Q: What does r²SCAN give for trigonal Hf1 Sc3 Zn8 (space group P3m1)?
A: The energy of formation is -0.35 eV/atom.

Q: What does r2SCAN+U give for monoclinic Am1 B4 Cr3 O12 (space group C2)?
A: The sizes of spin moments (with spin-orbit coupling, Cr) is 2.43 μB, the sizes of spin moments (with spin-orbit coupling, Am) is 5.32 μB and the net spin moment (with spin-orbit coupling) is 14.84 μB per formula unit.

Q: What does r2SCAN+rVV10 give for orthorhombic Cs2 Mn1 Se3 (space group Cmcm)?
A: The states at the Fermi level is 0.093 per eV per atom.

Q: What does r²SCAN give for orthorhombic Al4 Rh2 Sc5 (space group Pbam)?
A: The interband ε2 (0.5 eV) is 99, the interband ε2 (0.75 eV) is 57, the interband ε2 (1 eV) is 34, the interband ε2 (1.25 eV) is 24, the interband ε2 (1.5 eV) is 22 and the interband ε2 (2 eV) is 18.